{"compound": "CoCs2F6", "space_group": "Fm-3m, cubic", "method": "r2SCAN+U", "shear modulus of elasticity [GPa]": 7.2, "elastic modulus (E) [GPa]": 19.3, "ν": 0.33, "density [g/cm3]": 4.13, "bulk modulus under hydrostatic loading [GPa]": 19.3, "universal anisotropy index (5G_V/GR + KV/KR − 6)": 0.04}